DFT results

hydroxylated (-111) surface of monoclinic HfO2 with 2.3 terminal OH/nm² and 2.3 bridging OH/nm², band of the bend of OH bonded to two Hf (the 4th highest in wavenumber of 4 such; one mode per cell) at the reacting site after the step O-H* + SiMe3(NMe2) → O-SiMe3* + HNMe2, 1.3 nm² surface cell | PBEsol (remark: not checked against measurements; the product may have lower forms) | absolute IR intensity A per cell (E-field perpendicular to the surface): 27 km/mol
gas-phase dissociative ionization e⁻ + i-C4H10 → tBu⁺ + H + 2 e⁻, parent molecule: isobutane | B2GP-PLYP-D3(BJ)//ωB97X-D3(BJ) (remark: this method's mean absolute error is over its lab check's limit) | thermochemical threshold at 0 K: 10.68 eV
amorphous InGaZnO4 of low density (5.53 g/cm³), Ga atom (bonded to 4 O; 3.74 Å from the defect) at interstitial H (charge +1; as a hydroxyl; nearest metals Zn at 2.5 Å, Ga at 2.5 Å, Zn at 2.5 Å, Ga at 2.7 Å and Zn at 3.0 Å) | r²SCAN (remark: not checked against measurements; a learned potential made the glass; without the cell's charged background, about 0.2 eV higher per unit of positive charge; with the core hole its sign may differ) | initial-state ΔBE(Ga 1s) vs. the Ga mean in the defect-free film: -0.08 eV | Ga 1s binding energy shift without final-state effects, relative to the same atom in the absence of the defect: 0.10 eV
wurtzite GaN (P63mc), interstitial H, charge -1, no free-carrier scattering, 1e20 defects/cm³ | r2SCAN + T-matrix and Boltzmann transport (remark: this method missed its lab check on dopants that give free carriers; the defect's scattering is probably a little low) | 300 K lattice thermal conductivity k_⊥c: 156 W/m-K | c-axis lattice thermal conductivity κ_L at 300 K: 163 W/m-K
gaseous Ir(CO)3, name: tricarbonyliridium | binary-encounter-Bethe (BEB) theory on Hartree-Fock orbitals with an ωB97M-V threshold (remark: not checked against measurements; Hartree-Fock's electronic state may differ from DFT's) | Maxwellian EII rate coefficient at kT_e = 2 eV: 4.4e-16 m³/s | Maxwellian EII rate coefficient at kT_e = 3 eV: 2.9e-15 m³/s | Maxwellian EII rate coefficient at kT_e = 5 eV: 1.6e-14 m³/s | Maxwellian EII rate coefficient at kT_e = 10 eV: 8.3e-14 m³/s
β-Si3N4(0001) with 6.0 OH/nm² and 6.0 NH/nm², reaction Ru(tmm)(CO)3 → Ru(tmm)(CO)2* + CO (Ru(tmm)(CO)3 = tricarbonyl(trimethylenemethane)ruthenium) at a full inhibitor layer of bis(dimethylamino)dimethylsilane (bound by SiMe2(NMe2)2 + H* → SiC4H12N* + C2H7N; 2.0 per nm²), less one molecule per cell,, 1.50 nm² supercell, gas pressure 10 Pa | transition-state theory on rev-vdW-DF2//r2SCAN+rVV10 (remark: not checked against measurements; the reference layer relaxed to a lower form; the slab has a lower form; with estimated vibrations) | Arrhenius E_a of the reaction from the adsorbed state at 250 °C: 1.70 eV | log10 of the forward rate constant from the adsorbed state (s⁻¹) at 250 °C: -2.8 | log10 of the rate constant of the reverse reaction in s⁻¹ at 250 °C: 10.3 | log10 of the reaction probability per impingement at T = 250 °C: -15.2
gas-phase dissociation i-C3F7I → CF3CFI + CF3, parent molecule: heptafluoro-2-iodopropane | PBE0-D3(BJ)//ωB97X-D3(BJ) (remark: not checked against measurements) | ΔE_diss(0 K): 3.47 eV
free-standing (101) slab of polar orthorhombic (Pca21) ZrO2 with 12 cation layers, polar axis [001], coverage of 3 H2O per 37 Å² on each face, with 1 H⁺ per 37 Å² shifted from the positive face to the negative face | r2SCAN+rVV10 (remark: not checked against measurements; sensitive to the arrangement of H) | vacuum level step across the film (positive-polarization side minus negative-polarization side): 0.13 eV
a single Ru adatom on Cu(100) with Mo in a quarter of its top layer | transition-state theory on PBEsol (remark: not checked against measurements; the added element's arrangement is assumed) | single-path hopping rate in the most favourable direction at 25 °C: 5.1e-06 s⁻¹ | single-path hopping rate in the most favourable direction at 100 °C: 0.023 s⁻¹ | single-path hopping rate in the most favourable direction at 250 °C: 340 s⁻¹ | single-path hopping rate in the most favourable direction at 400 °C: 70000 s⁻¹
the reaction Mo((CH3)3CN)* → Mo* + (CH3)3CN* on Si-terminated Mo3Si(110) | rev-vdW-DF2 (remark: this method missed its lab check) | forward activation barrier from the adsorbed reactant: 1.10 eV
clean Ir(111), Ge atom (in Cl3Ge; bonded to 3 Cl, and to Ir of the surface) of reacted GeCl4 (split into Cl3Ge (on Ir) and Cl (on Ir)), adsorbed at an areal density of 0.98/nm² | RPBE ΔSCF on r2SCAN+rVV10 geometries (remark: not checked against measurements; a 3p hole stands in for the 3d one; other products may be lower) | ΔBE(Ge 3d5/2) vs. Ge bonded to 4 Cl in gas-phase GeCl4, after adding the work function Φ of the adsorbate-free surface: -3.38 eV
4H-SiC (P6_3mc, hexagonal), substitutional beryllium impurity at the silicon site, lowest formation energy configuration for each q | HSE06 (remark: not checked against measurements) | formation energy relative to the unstrained crystal at -1.5% hydrostatic volume strain, charge -1, Fermi energy at the valence band edge: -5 meV | formation energy relative to the unstrained crystal at +1.5% hydrostatic volume strain, charge -1, Fermi energy at the valence band edge: -2 meV | strain-induced shift in formation energy under -2% in-plane biaxial strain on (001), q = -1, E_F = E_VBM: -153 meV | strain-induced shift in formation energy under +2% in-plane biaxial strain on (001), q = -1, E_F = E_VBM: -121 meV | strain-induced shift in formation energy for the lowest-energy defect orientation, uniaxial stress along [100], -1% strain, q = -1, E_F = E_VBM: -88 meV | strain-induced shift in formation energy for the lowest-energy defect orientation, uniaxial stress along [100], +1% strain, q = -1, E_F = E_VBM: -48 meV
fcc Al | RPBE | cell parameter a: 4.0656 Å [expt.: a = 4.04 Å (fcc, 298 K)]
IrCl(CO)3–purge–SiH4–purge sequence for thermal ALD of IrSi on the Si-terminated IrSi(011) substrate (lattice constants b < a < c), doses: 10 Pa for 2 s then 100 Pa for 10 s, with 5 s purges | a mean-field microkinetic model on r2SCAN+rVV10//rev-vdW-DF2 (worse than guessing on published processes) (remark: this model missed its lab check; growth from the precursor alone may be false; the model has no sink for the precursor's carbon, so any that stays limits growth; some by-products' volatility is assumed; no growth of IrSi, with solid SiC favoured; that may be false, as this functional puts deposition too far uphill; not yet steady) | net areal density of Ir atoms added per cycle at 200 °C: 0.00 atoms/nm² | net areal density of Si atoms added per cycle at 200 °C: 0.00 atoms/nm²
Si(110), with one H on each top Si atom, etch step (*Si)(*SiH)2SiH + HF(g) → (*Si)(*SiH)2SiF + H2(g) (HF replacing H), 1.25 nm² cell | r2SCAN+rVV10 (remark: its k-points omit Γ, so the gap may be too wide) | highest occupied level of the slab relative to the vacuum level before reaction: -5.31 eV | lowest unoccupied orbital energy of the initial slab on the absolute vacuum scale: -3.23 eV | E_HOMO − E_vac of the slab (after the step, any gaseous product desorbed): -5.45 eV
In2O3 in the amorphous phase, In atom (neighbours O at 2.12, 2.14, 2.18, 2.21, 2.22 and 2.29 Å; nearest metal In at 3.00 Å; 4.63 Å from the defect) at an O vacancy holding one H (charge 0; as H on metal; the missing O was bonded to 3 In; nearest metals In at 1.6 Å, In at 2.1 Å, In at 2.4 Å, In at 3.1 Å and In at 3.8 Å) | r²SCAN (remark: a learned potential made the glass; this form is never the stable one in HSE06) | local s spin magnetization inside the PAW sphere: 0.003 electrons | p-orbital spin population in the atom's PAW sphere: 0.003 electrons | d-projected spin population within the atomic PAW sphere: 0.002 electrons
SiF4 on AlN(0001) where each top Al atom carries either NH2 (three in four) or NH3 (one in four), associative (non-dissociative) adsorption at 1.00 nm⁻² | r2SCAN+rVV10 (remark: the slab has an unscreened polarization field) | surface preparation energy (distortion to the adsorption geometry): 0.02 eV | deformation energy of the adsorbate: 0.02 eV | interaction energy (E_int) of the distorted fragments, adsorbate and surface: -0.39 eV | adsorption energy contribution from nonlocal vdW correlation: -0.18 eV | change in vibrational zero-point energy (ZPE) due to adsorption: 0.01 eV | highest adsorbate harmonic frequency: 1019 cm-1
amorphous In-Zn oxide (In:Zn = 1:1), In atom (bonded to 6 O; 3.77 Å from the defect) at interstitial H (charge -1; as a hydroxyl; nearest metals In at 2.6 Å, In at 2.7 Å, In at 2.7 Å, Zn at 2.9 Å and Zn at 3.1 Å) | HSE06 on r2SCAN geometries (remark: such values missed their lab check, which had only other elements; a learned potential made the glass; metals trap two of the electrons, and in HSE06 such forms are almost never as stable as charge +1; includes a lasting rearrangement of the glass) | ¹¹⁵In quadrupole coupling C_Q (eQV_zz/h): -107 MHz
CH3CH(CH2)OH adsorbed on Mo(110) | optB88-vdW//rev-vdW-DF2 (remark: the same calculation in rev-vdW-DF2 missed its lab check) | E_form (ref. CH4(g), H2O(g), H2(g)): 1.27 eV
N substituting for O, with F added, near the a-Al2O3/a-InGaZnO4 interface, z = 6.5 Å into amorphous InGaZnO4, with z = 0 at interface 1 | HSE06 (remark: one site in one model; its depth differs with its charge; this method missed its lab check) | A_iso(14N) of the atom with the highest spin population, q = +3: 44.3 MHz
gaseous RuH(PF3)3⁺, singlet, cation of: hydridotris(trifluorophosphine)ruthenium | ωB97X-D3(BJ) | zero point energy (ZPE): 1.159 eV
gaseous [MgF2]2, name: magnesium difluoride dimer | ωB97M-V//ωB97X-D3(BJ) | F 2p character of the orbital vacated on vertical ionization: 99 % | r_rms of the orbital vacated on vertical ionisation: 3.2 Å
cubic TiN (Fm-3m, cubic), [100] tensile test under a steady hydrostatic tensile preload of 2 GPa, otherwise free to deform, stress and strain zeroed after preloading | r²SCAN | dilatation at 1% applied strain in tension: 0.7 % | dilatation at 2.5% applied strain in tension: 1.6 % | dilatation at 5% applied strain in tension: 3.3 % | dilatation at 7.5% applied strain in tension: 5.1 %
anatase TiO2 with 2 Ta for Ti and 2 N for O in 8 formula units, lowest arrangement found, stress-free, space group P2221, the ideal anatase cell's axes a ≤ b | LDA (remark: the same calculation in r2SCAN+rVV10 missed its lab check) | soft phonon frequency for polarization along a: 234 cm-1 | frequency of the b-polarised soft phonon: 234 cm-1 | soft-mode frequency ω_s in the c direction: 344 cm-1 | Δε_soft/ε_ion along a: 0.32 | ratio of the soft-mode dielectric strength to the ionic permittivity along b: 0.32 | proportion of the ionic dielectric response along c arising from the soft phonon: 0.59